{"compound": "Ni-doped Σ3 (111)[1-10] symmetric tilt grain boundary in bcc W", "system": "one solute atom per 0.70 nm²", "method": "r²SCAN", "remark": "not checked against measurements", "surface segregation energy from a substitutional site in bulk W, solute at its most stable site on either fracture surface (negative if bound) [eV]": -1.84}
{"compound": "silicon segregated at the W(001)∥TiN(001) coincidence interface", "system": "one solute atom per 0.80 nm², matched at 8:9 surface cells, rotated by 45°, TiN strained by -0.2% and -0.2%", "method": "r²SCAN", "remark": "not checked against measurements; an idealized interface, with no sites tried inside the TiN", "solute free-surface segregation energy, TiN fracture surface vs bulk W substitutional site (negative if favourable) [eV]": 0.33}